YRhSn (space group P-62m) by r2SCAN => formation energy from the elements -1.0 eV/atom
Sc3Rh2Cu (space group P4/mmm) by r2SCAN => formation energy from the elements -0.8 eV/atom
C12H12CuN2O6S (space group C2/c) by r2SCAN+rVV10 => formation energy from the elements -0.4 eV/atom
intermetallic YCu3Al2 (space group Cmmm) by r2SCAN => formation energy from the elements -0.4 eV/atom
tantalum nickel arsenide TaNi7As2 (space group I4/mmm) by r2SCAN => formation energy from the elements -0.2 eV/atom
Ba2Au7Ga (space group P-4m2) by r2SCAN => formation energy from the elements -0.5 eV/atom
SnSbTeSe2 (space group P21/m) by r2SCAN+rVV10 => formation energy from the elements -0.3 eV/atom
Sr2MgPt4Ga3 (space group P-4m2) by r2SCAN => formation energy from the elements -0.9 eV/atom
cesium manganese chloride Cs4MnCl6 (space group Cc) by r2SCAN+U+rVV10 => formation energy from the elements -2.1 eV/atom
Ba5Sb2OS (space group P4/mmm) by r2SCAN+rVV10 => formation energy from the elements -1.9 eV/atom
lutetium iridium germanide Lu4Ir7Ge6 (space group Im-3m) by r2SCAN => formation energy from the elements -0.9 eV/atom
Ta2Nb2Rh (space group I4/mmm) by r2SCAN => formation energy from the elements -0.3 eV/atom
BiRhCl6 (space group C2) by r2SCAN+rVV10 => formation energy from the elements -1.0 eV/atom
Rh2SnTe (space group P21/c) by r2SCAN => formation energy from the elements -0.4 eV/atom
Ca8Pd5Au (space group I-4) by r2SCAN => formation energy from the elements -0.6 eV/atom
magnesium titanium sulfide MgTi5S10 (space group P-1) by r2SCAN => formation energy from the elements -1.6 eV/atom
intermetallic CoNi3Pt12 (space group P4/mmm) by r2SCAN => formation energy from the elements -0.1 eV/atom
sodium copper tin chloride NaCuSnCl6 (space group P-31c) by r2SCAN+rVV10 => formation energy from the elements -1.3 eV/atom
Re2O4Cl5 (space group P1) by r2SCAN+rVV10 => formation energy from the elements -1.3 eV/atom
intermetallic HfTa2Nb (space group Immm) by r2SCAN => formation energy from the elements 0.1 eV/atom
nickel technetium bromide NiTcBr6 (space group P-31m) by r2SCAN+U+rVV10 => formation energy from the elements -0.6 eV/atom
molybdenum iron gallium nitride MoFe2GaN (space group P4/mmm) by r2SCAN => formation energy from the elements -0.2 eV/atom
intermetallic BaCa2Pt9 (space group R-3m) by r2SCAN => formation energy from the elements -0.8 eV/atom
calcium indium bismuth antimonide Ca2InBiSb (space group P21/m) by r2SCAN+rVV10 => formation energy from the elements -0.8 eV/atom
intermetallic Sc3Co8Sn (space group P3m1) by r2SCAN => formation energy from the elements -0.2 eV/atom
Tl2HfTe3O12 (space group R-3m) by r2SCAN => formation energy from the elements -1.5 eV/atom
YCoAl11 (space group C2/m) by r2SCAN => formation energy from the elements -0.2 eV/atom
potassium copper zirconium telluride K2Cu2ZrTe4 (space group C222) by r2SCAN+rVV10 => formation energy from the elements -0.9 eV/atom
intermetallic Ag4In5 (space group C2/m) by r2SCAN => formation energy from the elements 0.0 eV/atom
intermetallic BaLaZn4 (space group P6/mmm) by r2SCAN => formation energy from the elements -0.3 eV/atom
CsKYb2Bi2 (space group P4mm) by r2SCAN+rVV10 => formation energy from the elements -0.8 eV/atom
intermetallic SrScIn (space group P4/nmm) by r2SCAN => formation energy from the elements -0.4 eV/atom